* Rh4AuAl5 in P4/mmm, no. 123: r2SCAN meta-GGA plasma energy 4.95 eV, rms electron group velocity at E_F 7.49 ×10⁵ m/s, ρ_0 × λ 16.2 ×10⁻¹⁶ Ω m², minimum unscreened plasma frequency 4.90 eV, highest plasma frequency ω_p in any direction 5.06 eV, resistivity scaling figure of merit ρλ for the best axis 15.7 ×10⁻¹⁶ Ω m²